Calculated properties

CCSD(T)//ωB97X-D3(BJ) predicts that the gas-phase oxidative addition Ir(MeCp) + H2S → IrH(MeCp)(SH) (remark: the same calculation in ωB97M-V missed its lab check on activation energies; strong spin-orbit coupling is left out; its basis overbinds saddles with such heavy atoms, so the barrier is probably too low) has an enthalpy of the singlet transition state relative to the separated reactants at 298 K of -143.8 kJ/mol.

HISS predicts that interstitial oxygen close to the interface of m-HfO₂(001) with amorphous SiO₂ (2.1 Å into the monoclinic HfO2 from interface 1, bonded to 1 O at charge +2, bonded to 1 Hf + 2 Si at charge -2) (remark: one site in one model; a metastable level in HSE06; includes a wider rearrangement of the stack; the defect moves or rebonds away from this site; not converged with the cell's size; its depth differs with its charge; the same calculation in HSE06 missed its lab check) has a CTL (+1/0) relative to the m-HfO₂ VBM of 1.68 eV.

HSE06 predicts that a scandium–hydrogen defect pair (Sc_Hf–Hᵢ) in baddeleyite-type HfO₂ (lowest-energy configuration for each charge state) (remark: the supercell may bias an open shell's anisotropy; not checked against measurements) has a change in charged-state formation energy at EF = VBM, q = +1, hydrostatic ΔV/V = -1.5% of 12 meV, a change in charged-state formation energy at EF = VBM, q = +1, hydrostatic ΔV/V = +1.5% of -35 meV, a change in defect formation energy at -2% biaxial strain in the (001) plane for charge state +1, with the Fermi level at the VBM of 95 meV, a change in defect formation energy at +2% biaxial strain in the (001) plane for charge state +1, with the Fermi level at the VBM of -145 meV, a strain-induced shift in formation energy for charge state q = +1 with EF at the valence band maximum, uniaxial stress along [100], ε = -1% of 12 meV and a strain-induced shift in formation energy for charge state q = +1 with EF at the valence band maximum, uniaxial stress along [100], ε = +1% of -22 meV.

PBEsol gives diffusion of interstitial tantalum in tetragonal ZrSiO₄ in I4₁/amd, no. 141 (path: the lowest for long-range travel along one line, charge +2) (remark: the supercell may bias an open shell's anisotropy; not checked against measurements) a lowest principal value of the elastic dipole difference, saddle point minus orientation-averaged ground state (positive = expansive) of -9.0 eV, a ΔP2 (ΔP1 ≤ ΔP2 ≤ ΔP3), principal values of the saddle-point elastic dipole minus the orientation-averaged ground-state dipole, positive = expansive of 2.3 eV and a largest principal value of the saddle-point elastic dipole tensor relative to the orientationally averaged ground-state dipole tensor (positive for lattice expansion) of 7.0 eV.

r²SCAN + one-dimensional multiphonon theory with HSE06 coupling gives an aluminum–sulfur defect pair (Al_Ge–S_Ge) in Ge-I (overall spin moment 0 μB when the defect charge is +1, 1 μB when it is 0) (remark: depends on the cell's size; from an extrapolated curve; other routes probably dominate; such values missed their lab check badly, and real capture can be far faster) an electron trapping cross-section at 300 K, direct multiphonon mechanism, trap charge +1 before capture of 1.1e-16 cm².

HSE06//r²SCAN+rVV10 predicts that the removal of one surface atom as SiCl2(g) on Si₀.₅Ge₀.₅(100) p(2×2) buckled-dimer surface with 8.2 Cl atoms nm⁻² adsorbed on the initially clean surface (simulation cell with a 1.23 nm² cross-section parallel to the surface) (remark: not checked against measurements; a rebuilt layer, which a real surface needn't reach; an upper bound; one random arrangement of the alloy) has a lowest-energy removal cost among the sites examined, any ligands taken off the surface of 2.48 eV.

ωB97X-D3(BJ) predicts that the gas-phase reaction MoCp2 + C6H5OH → MoH(OC6H5)Cp2 (second reactant: a molecular model of a phenolic hydroxyl; surface modeled: an oxidised carbon mask, or a resist) has a q(Mo) (Hirshfeld, reactant 1) of 0.36 e, a separation between the H and O atoms of the second reactant's reacting bond of 0.96 Å and a Mayer bond order (MBO) of the reactive H–O bond in the second reactant of 0.96.

harmonic transition-state theory on r²SCAN+rVV10//rev-vdW-DF2 predicts that the decomposition of chemisorbed or physisorbed RuH(PF₃)₂ to surface-bound Ru(PF₃)₂ and H on Al/Ru-terminated RuAl(110) (remark: the same calculation in rev-vdW-DF2 missed its lab check on barriers; a pose with a barely broken bond is lower; the saddle has no imaginary mode on a rigid slab; the slab's lower magnetic state isn't used) has a log10 of the backward rate constant in site⁻¹ s⁻¹ at 300 °C and unit coverages of 9.6.

RPBE on rescaled rev-vdW-DF2 geometries predicts that Ru(101̄1) with subsurface interstitial Si (1.5 silicon atoms per nm², in the most stable of the sites lying 2.15 to 4.3 Å under the surface) (remark: the same calculation in rev-vdW-DF2 missed its lab check on pure metals; metastable, as a structure with a displaced host atom lies over 1 eV lower) has an absorption energy (Si taken from solid Si, negative if exothermic) of 3.86 eV and an E_rel with respect to Si_ads of 5.57 eV.

HISS gives a magnesium–vacancy defect pair (Mg_Al–V_Al) in wurtzite AlN (overall spin moment 3 μB when the defect charge is -1, 2 μB when it is -2) (remark: the spin is unsure; the pair isn't bound at some charges; this method missed its lab check) a (-1/-2) defect level above the top of the valence band of 2.76 eV and a (-1/-2) defect level below the bottom of the conduction band of 3.86 eV.

r²SCAN+rVV10 predicts that the band of the scissor of CH2 bonded to C and N (mixed with the antisymmetric deformation of CH3 bonded to C; 2 modes per cell) at the reacting site before the step O-SiH2(NEt2)* + H2O → O-SiH2(OH)* + HNEt2 (earlier: SiH2(NEt2)2 binds at O-H and loses NEt2 as HNEt2) on a-InGaZnO₄ with 6.9 surface OH sites per nm² (cell covering 1.2 square nanometres) (remark: not checked against measurements; one small patch, and a learned potential made the glass) has an absolute IR intensity A per cell (E-field perpendicular to the surface) of 4.3 km/mol.

ωB97M-V/SMD//B3LYP-D4 predicts that the second transition state in the aqueous cleavage of the Si-Si bond of Si(OH)3-SiH2PH2 (a cluster model of phosphorus-doped silicon) by F⁻ (3 further explicit waters, etchant at 1 mol/L, associative path; at this point: Si-Si breaks and H transfer) has a bond order (Wiberg) of the Si–Si linkage to the departing fragment of 0.16, an intrinsic atomic orbital (IAO) charge on the Si center of 1.94 e and an IAO charge on the leaving Si of -0.22 e.

harmonic transition-state theory on RPBE//rev-vdW-DF2 predicts that the H-transfer step from adsorbed SiHF₂ to the Rh(100) surface, SiHF₂* → SiF₂* + H* (remark: no saddle was found on the path) has a decadic logarithm of the forward rate coefficient in s⁻¹ at 200 °C of 13.0, a decadic logarithm of the forward rate coefficient in s⁻¹ at 300 °C of 13.0, a decadic logarithm of the forward rate coefficient in s⁻¹ at 400 °C of 13.1 and a log10 of the backward rate constant in site⁻¹ s⁻¹ at 300 °C and unit coverages of 4.3.

rev-vdW-DF2 gives the band of the O-H stretch of hydrogen-bonded OH bonded to Si (one mode per cell) at the reacting site after the step O-MoOCl3* + NH3 → O-MoOCl2(NH2)* + HCl (earlier: MoOCl4 binds at O-H and loses Cl as HCl) on SiO₂(101) (α-cristobalite, 4.9 single silanols/nm²) (cell covering 1.6 square nanometres) (remark: the product may have lower forms) a mean bond distance of the stretching bonds of 0.990 Å.

RPBE ΔSCF on r²SCAN+rVV10 geometries gives an O atom (in CO; bonded to C) of the adsorbed product of the step CoCp(CO)2 → Co(C5H5)(CO)* + CO* on bare Al(111) surface (surface coverage 0.91 nm⁻²) (remark: not checked against measurements; the product may have lower forms) an EB(O 1s) plus adsorbate-free surface work function, minus EB of O bonded to C in gaseous CoCp(CO)2 of -2.37 eV.

optB88-vdW//rev-vdW-DF2 predicts that the elementary step *PF → *F + *P on Pt(111) (remark: the same calculation in rev-vdW-DF2 missed its lab check) has a transition-state energy relative to the adsorbed reactant of 1.27 eV.